{"compound": "wurtzite gallium mononitride", "system": "In substitutional on Ga neighboring a Mn substitutional on Ga (InGa–MnGa), charge +1, spin 3/2, about C1 symmetry, nucleus: Ga with 4 N at 1.93 to 2.00 Å, 3.15 Å from the atom with the most spin", "method": "HSE", "quadrupole coupling eQVzz/h of ⁶⁹Ga [MHz]": 16.4, "field-gradient asymmetry η": 0.18, "net spin on the atom (in its Voronoi cell) [electrons]": 0.006, "net s spin on the atom (in its PAW sphere) [electrons]": 0.003, "net p spin on the atom (in its PAW sphere) [electrons]": 0.004, "net d spin on the atom (in its PAW sphere) [electrons]": -0.001}
{"compound": "monoclinic gallium sesquioxide", "system": "Sn substitutional on Ga neighboring a Ga vacancy (SnGa–VGa), charge -1, spin 1/2, on the Ga site with 4 O at a mean 1.84 Å and the Ga site with 4 O at a mean 1.84 Å, about Cs symmetry, nucleus: Ga with 6 O at 1.93 to 2.11 Å, 1.99 Å from the atom with the most spin, mean of 2 alike", "method": "HSE", "remark": "this charge is never the stable one", "quadrupole coupling eQVzz/h of ⁶⁹Ga [MHz]": 10.6, "field-gradient asymmetry η": 0.27, "net spin on the atom (in its Voronoi cell) [electrons]": -0.007, "net s spin on the atom (in its PAW sphere) [electrons]": -0.005, "net p spin on the atom (in its PAW sphere) [electrons]": -0.008, "net d spin on the atom (in its PAW sphere) [electrons]": 0.001}